Computed values

Q: What does PBE+D3 give for Sb3AsSe3 (R3m) (+2.4% uniaxial strain along [1-100], other dimensions held) (remark: doubtful)?
A: The electron effective mass is 1.32 m₀.

Task: estimate the rSCAN result for the sodium palladium carbide Na₂PdC₂ (P3̄m1).
Answer: electron effective mass 0.23 m₀

Task: estimate the PBEsol result for the strontium hafnium titanium oxide Sr₂HfTiO₆ (Pmm2) (+2.25% strain applied along the [100] axis).
Answer: electron effective mass 1.26 m₀

Q: What does rSCAN give for the Li-Ba-Bi compound LiBaBi (P6̄m2)?
A: The electron effective mass is 0.12 m₀.

Task: estimate the PBEsol result for the cesium rubidium indium fluoride Cs₂RbInF₆ (Fm3̄m) (-4.5% strain applied along the [111] axis).
Answer: electron effective mass 0.50 m₀

Q: What does PBEsol give for InGa2Al3N6 (P3m1)?
A: The electron effective mass is 0.25 m₀.

Q: What does LDA give for cubic CaZrO₃ (at p = 4.5 GPa)?
A: The electron effective mass is 0.48 m₀.

Q: What does r2SCAN give for Sr₂Ca₂As₂O (Cmm2) (biaxial ε∥ = -2%, (100) plane)?
A: The electron effective mass is 0.29 m₀.